DFT results

the Au/Pd(100) system at a strain of +2%, a growth temperature of 330 K and a deposition flux of 0.03 monolayers/s was studied in PBE barriers and bonds in kinetic Monte Carlo, where its log10 of the number of islands per cm² equals 12.70 and its uncovered fraction of the seed surface after depositing 1 ML equals 2.69 %. trigonal Mo3O2S6 (space group P321, no. 150) was studied in r²SCAN+D4, where its mass per unit volume equals 4.26 g/cc and its energy relative to competing phases equals 259 meV per atom. Within HSE06, tetragonal Ca2PdH4 (space group I4/mmm, no. 139) is found to have a computed band gap of 0.6 eV. Within HSE06, monoclinic Zn3AsICl2 (space group Pm, no. 6) is found to have a computed band gap of 2.3 eV.